First-principles data

MnPtO4 in Fdd2
functional: BEEF-vdW
calculated energy gap: 0.18 eV

ZrNb2Fe5 in R3m, rhombohedral
functional: DFT-r2SCAN
calculated energy gap: 0.00 eV